Simulation summary

Crystal; System; Method; Remark; Result
a-GeS2; reaction Ge-S + H2S → Ge-SH + H-S of one molecule with one Ge-S bond, at one 2.26 Å bond picked as typical, with the attacked Ge bonded to 4 S, and the leaving S to 2 Ge at an angle of 82° to the bond; PBE0-D3(BJ) on r2SCAN+rVV10 geometries; "the same calculation in r2SCAN+rVV10 missed its lab check on reaction energies; a learned potential made the glass"; energy of the product minus that of the free molecule plus the empty glass 0.03 eV
amorphous SiO2 with 4.1 OH groups per square nanometer; "reaction O-H* + O-SbCl2* → (O)2SbCl* + HCl (later ligand exchange; following O-H* + SbCl3 → O-SbCl2* + HCl; the grafted Sb is bonded to one O of the surface), 1.45 nm² cell"; ωB97M-V//r2SCAN+rVV10; "not checked against measurements; one patch of a glass that a learned potential made"; "ΔE to the non-interacting products (reaction energy) 0.73 eV; reaction energy ΔE before by-product desorption, products adsorbed 0.32 eV; E_des of the gaseous product 0.41 eV"
transfer of one hydrogen atom from N2H4* to the surface, leaving NH2NH*, on Ru(10-15) initially covered with 1.8 EtCp groups/nm²; 1.69 nm² cell; rev-vdW-DF2; not checked against measurements; surface reaction energy ΔE, each adsorbate in its own cell -0.99 eV
H dissociation step AlH(N(CH3)2)(ad) → Al(N(CH3)2)(ad) + H(ad) on the Al/Ru-terminated RuAl(110) slab; -; RPBE//rev-vdW-DF2; this method puts whole depositions too far uphill; surface reaction energy ΔE, each adsorbate in its own cell 0.12 eV
the reaction SiH4* → SiH3* + H* on Si-terminated IrSi(011) (axes b < a < c) precovered with 8.9 Cl per nm²; 1.57 nm² cell; r2SCAN+rVV10//rev-vdW-DF2; not checked against measurements; surface reaction energy ΔE, each adsorbate in its own cell -2.09 eV
reaction Sc(cyclo[CCHCHCHCH])(Cp)* → Sc(Cp)* + cyclo[CCHCHCHCH]* on Sc/Si-terminated ScSi(010) (axes c < a < b); -; optB88-vdW//rev-vdW-DF2; this method puts whole depositions too far uphill; surface reaction energy ΔE, each adsorbate in its own cell 1.52 eV
hydroxylated rutile-phase SnO2(110) bearing 4.7 terminal and 4.7 bridging OH groups per nm²; "reaction O-H* + O-ZnEt* → (O)2Zn* + C2H6 (later ligand exchange; following O-H* + ZnEt2 → O-ZnEt* + C2H6; the grafted Zn is bonded to one O and one OH of the surface), 1.29 nm² cell"; HSE06-D3(BJ)//r2SCAN+rVV10; "not checked against measurements; sensitive to the slab's thickness"; "ΔE to the non-interacting products (reaction energy) 0.52 eV; reaction energy ΔE before by-product desorption, products adsorbed 0.05 eV; E_des of the gaseous product 0.47 eV"
adsorbed cyclo[CH(SiH)CHCHCHCH] → adsorbed cyclopentadienyl + adsorbed SiH on TiSi2(131) in the C54 structure, Si/Ti-terminated, axes a < b < c; -; rev-vdW-DF2; not checked against measurements; surface reaction energy ΔE, each adsorbate in its own cell -1.08 eV
the reaction CCCH2O* → CCCHO* + H* on Ir(100); -; RPBE//rev-vdW-DF2; not checked against measurements; surface reaction energy ΔE, each adsorbate in its own cell -0.27 eV
reaction ZrI2* → ZrI* + I* on Al-terminated D023-ZrAl3(110); -; optB88-vdW//rev-vdW-DF2; this method puts whole depositions too far uphill; surface reaction energy ΔE, each adsorbate in its own cell 0.09 eV
bond cleavage in SiF3CH3* to yield CH3* and SiF3* on the Si-terminated HfSi(210) slab (bulk cell with b < c < a); -; rev-vdW-DF2; not checked against measurements; surface reaction energy ΔE, each adsorbate in its own cell 0.15 eV
dimer-reconstructed Si(100)-(2×1) surface with each dimer atom capped by one F; "etch step (*Si)2(*SiF)SiF + F(g) → (*Si)2SiF2 + *SiF• (F• breaking the Si-Si dimer bond; biaxially strained by +2%), 1.23 nm² cell"; RPBE//r2SCAN+rVV10; not checked against measurements; reaction energy referenced to the separated reactants -3.65 eV
CH2CCH2(ads) → CH2CCH(ads) + H(ads) on tetragonal MoSi2(110) (Mo/Si termination); -; rev-vdW-DF2; not checked against measurements; surface reaction energy ΔE, each adsorbate in its own cell 0.14 eV
H-terminated diamond(100)-(2×1) with one H per dimer atom; etch step F2(g) → 2 F (near the surface, with no covalent bond to it), with none of the surface's bonds parted, where those two aren't free atoms, but lie 2.0 Å apart as the molecule's anion (the first reaction of F2 near the C-C back bond of (*C)2(*CH)CH), 1.01 nm² cell; rev-vdW-DF2//r2SCAN+rVV10; "not checked against measurements; the gas has taken charge in one state, which semilocal DFT tends to put too low"; reaction energy referenced to the separated reactants -0.57 eV
hydroxylated wurtzite ZnO(0001), with 5.6 bridging OH per nm²; reaction OH* + HCOOH → O2CH* + H2O (surface group's replacement), 1.08 nm² cell; rev-vdW-DF2//r2SCAN+rVV10; "not checked against measurements; the polar slab has an unscreened field"; energy of reaction from isolated reactants to isolated products, at the best site identified -0.93 eV
the reaction PF2O* → PFO* + F* on Co(0001); -; r2SCAN+rVV10//rev-vdW-DF2; not checked against measurements; surface reaction energy ΔE, each adsorbate in its own cell 0.30 eV
TiF4* + SiCl3* -> TiF3* + SiCl3F* on Si/Ti-terminated Ti5Si3 (0001); -; r2SCAN+rVV10//rev-vdW-DF2; "this method puts whole depositions too far uphill; run without spin, with rev-vdW-DF2's change with spin added; the program warned about an electronic state"; surface reaction energy ΔE, each adsorbate in its own cell 0.50 eV
Ta(CH3O)* + NH2* formation from Ta(CH3O)(NH2)* on the (10-11) plane of ε-TaN with a terminating N layer; -; optB88-vdW//rev-vdW-DF2; this method puts whole depositions too far uphill; surface reaction energy ΔE, each adsorbate in its own cell -0.15 eV
MoO2(CH3)I* fragmentation step giving MoO2I* + CH3* on an Mo(111) slab; -; RPBE//rev-vdW-DF2; "this method puts whole depositions too far uphill; a pose with a barely broken bond is lower"; surface reaction energy ΔE, each adsorbate in its own cell -0.42 eV
the reaction SiCl(CH3)3* → SiCl(CH3)2* + CH3* on Cu(111); -; r2SCAN+rVV10//rev-vdW-DF2; not checked against measurements; surface reaction energy ΔE, each adsorbate in its own cell 0.25 eV
c(4×4)β reconstruction of clean AlAs(001); reaction Ga(C2H5)3(g) → Ga(C2H5)2* + C2H5* (dissociative adsorption) at the two atoms of one dimer (bare As and bare As), the dimer is the middle one of its block, 1.28 nm² cell; r2SCAN+rVV10; "not checked against measurements; other bonds change too"; energy of reaction, from isolated reactants to product -0.18 eV
the reaction SiCl* → Cl* + Si* on Ni-terminated δ-Ni2Si(100) (axes b < a < c) precovered with 15.3 Si per nm²; 1.05 nm² cell; RPBE//rev-vdW-DF2; "not checked against measurements; the surface itself rearranges"; surface reaction energy ΔE, each adsorbate in its own cell -0.09 eV
a-MgSiO3; reaction Si-O + HCl → Si-Cl + H-O of one molecule with one Si-O bond, at one 1.63 Å bond picked for a low transition state, with the attacked Si bonded to 4 O, and the leaving O to 1 Si and 2 Mg at angles of 113° and 127° to the bond; r2SCAN on r2SCAN+rVV10 geometries; "the same calculation in r2SCAN+rVV10 missed its lab check on reaction energies; a learned potential made the glass; other bonds change too; the search is unsure in glasses with a metal; the molecule falls apart with no barrier; the attacked bond doesn't fully break"; energy of the product minus that of the free molecule plus the empty glass 0.56 eV
the reaction HCOOH* + Cl* → HCOO* + HCl* on Rh(211) precovered with 5.6 Cl per nm²; 1.07 nm² cell; optB88-vdW//rev-vdW-DF2; not checked against measurements; surface reaction energy ΔE, each adsorbate in its own cell 0.36 eV